Computed values

## one Ti atom on free-standing monolayer h-BN with a four-atom hole (one N and its three neighbours) whose 6 rim atoms are replaced by O, where it lands, in a periodic sheet of 68 atoms
HSE06+rVV10 on r2SCAN+rVV10 geometries results
highest filled level relative to the vacuum (on the atom's side): -3.12 eV
lowest empty level relative to the vacuum (on the atom's side): -1.32 eV

## slab of Si(001) with an otherwise unterminated 2×1 surface, loss peak (mostly the Ge-H stretch of GeH bonded to three Si; the higher in wavenumber of 2 such) in the infrared difference spectrum (after less before, reacting groups only, field normal to the surface, 20 cm-1 line width) of the step H* + H* → H2(g) (at neighbouring atoms of two dimers in one row (Ge-H and Ge-H)), cell area 2.4 nm²
r2SCAN+rVV10 results
remark: the product may have lower forms
harmonic wavenumber: 2088 cm-1

## aqueous cleavage of the Ti-N bond of Ti(NH2)3-NHTi(NH2)3 (a cluster model of a nitrogen-rich nitride of Ti) by H2O2 (keeping its O-O bond), plus 3 explicit H2O, etchant conc. 1 M, route beginning with attachment of the incoming group to the metal
LC-ωPBE-D3(BJ)/SMD//B3LYP-D4 results
remark: this method missed its lab check; another path, with a much lower barrier, may be taken instead; the metal has fewer neighbors than in many solids, so may react far more easily than its film; the metal may hold too few waters; ωB97M-V's barriers on metals are below measured ones; forms with a further bridge, which can be much lower, were left out
Gibbs energy barrier at 25 °C (largest rise from the reactants or any minimum reached first): 45.8 kJ/mol
log10 of the Eyring rate per bond in s⁻¹ (25 °C, 1 mol/L of etchant): 4.8

## clean (100) surface of TiN, reaction Ru(tmm)(CO)3 → Ru(tmm)(CO)2* + CO* (Ru(tmm)(CO)3 = tricarbonyl(trimethylenemethane)ruthenium) at a full inhibitor layer of 3-hexyne (bound by hexyne → C6H9* + ½ H2; 2.8 per nm²), 1.78 nm² supercell
rev-vdW-DF2//r2SCAN+rVV10 results
remark: not checked against measurements; its electronic state is in doubt
reaction energy (from the separated reactants to the adsorbed products): 0.70 eV